Computed values

crystal, symmetry, case, method, remark, result, experiment
ruthenium aluminide, -, "thin film exposing the (110) face, approximately 12 Å thick, with Ti on the outermost Al sites", DFT (LDA), -, DOS near EF (about ±0.2 eV) 0.626 states/eV per atom, -
MoSiC2, P3m1, "Nb substituting for Mo, 25% Nb", DFT-r2SCAN, -, DOS near EF (about ±0.4 eV) 0.287 states/eV per atom, -
Ge1 Hf2 O8 Si1, Immm, -, DFT-PBE, -, effective mass of electrons 0.39 mₑ, -
CoAuIn4, R-3m, "(11-20) surface, 4.5 Å film", DFT-r2SCAN, doubtful: it includes the strain energy of another functional's geometry, surface energy per unit area 0.84 J m⁻², -
theta-Al2Cu, I4/mcm, "(100) surface, 12.0 Å film", DFT-PBEsol, -, DOS near EF (about ±0.2 eV) 0.378 states/eV per atom, -
KBBF (KBe2BO3F2), R32, "point defect V_{B}⁰, 36-site supercell, all Δμ = 0 relative to the elemental phases", DFT-PBEsol, doubtful: it includes the strain energy of another functional's geometry, formation energy 11.61 eV, -
CdI2-type tin diselenide, -, "isolated sheet, layer count 2", HSE06@PBE, -, EA 5.11 eV, SnSe2 (P-3m1): electron affinity 5.18 eV (n-type)
BiSbSe2I2, Pmc21, "sheet, 1 layer", PBE+D3(BJ), -, IP 5.97 eV, -
Co2 Ni9 Pt1, P-3m1, -, EAM (force field), -, arithmetic mean of the Voigt and Reuss shear moduli 77.47 GPa; VRH-averaged elastic modulus E 204.8 GPa; C11 321.8 GPa; C12 139.7 GPa; C13 114.8 GPa; C33 341.2 GPa, -
zinc-blende gallium nitride, -, "(110) facet, film 9.7 angstroms in thickness", PBE0@PBE, -, IP 7.02 eV, GaN (P63mc): ionisation energy 7.5 eV (p-type; sum of electron affinity and band gap)
Ge3Si, P3m1, "neutral O interstitial, 32-atom cell", DFT-PBEsol, -, largest atomic shift in the host crystal 0.435 Å, -
Ge1 Si3 Sn2, Imm2, -, PET-OMat-S (machine-learned potential), -, enthalpy of formation 0.13 eV/atom, -